Calculated properties

Within PBEsol, intermetallic Sc2Co3Al (R-3m, #166) (remark: without LO-TO splitting) is found to have a top zone-centre optical mode of 448 cm⁻¹.
intermetallic Ca2AgZn (P4/mmm, #123) was studied in r2SCAN, where its ρ(300 K) equals 13.4 μΩ cm.
Within PET-MAD-S 1.6 (machine-learned potential), Cd4Se3Te (P3m1, #156) is found to have a κl,avg (300 K) of 4.101 W/m-K, a κL perpendicular to c at room temperature of 4.229 W/m-K, a c-axis lattice thermal conductivity at room temperature of 3.845 W/m-K and a directionally averaged lattice thermal conductivity at room temperature without isotope scattering of 4.160 W/m-K.
Within MS2, Ti2RuAl (Immm) is found to have a calculated band gap of 0.00 eV.